{"formula": "IrGe2", "sg": "#12", "xc": "r²SCAN", "field gradient Vzz (Ir) [×10²¹ V/m²]": 13.2, "field gradient's asymmetry (Ir)": 0.35, "quadrupole coupling size (Ir) [MHz]": 260, "highest NQR line (Ir) [MHz]": 133}
{"formula": "TbAu2Si2", "sg": "I4/mmm", "xc": "r²SCAN", "field gradient Vzz (Au) [×10²¹ V/m²]": -12.1, "field gradient's asymmetry (Au)": 0.00, "quadrupole coupling size (Au) [MHz]": 160, "highest NQR line (Au) [MHz]": 79.8, "field gradient Vzz (Si) [×10²¹ V/m²]": -0.03}
{"formula": "ScZrAu2", "sg": "#123", "xc": "r²SCAN", "field gradient Vzz (Au) [×10²¹ V/m²]": 5.76, "field gradient's asymmetry (Au)": 0.68, "quadrupole coupling size (Au) [MHz]": 76.1, "highest NQR line (Au) [MHz]": 40.9}
{"formula": "NdPtSi", "sg": "#109", "xc": "r²SCAN", "field gradient Vzz (Pt) [×10²¹ V/m²]": 39.5, "field gradient's asymmetry (Pt)": 0.11}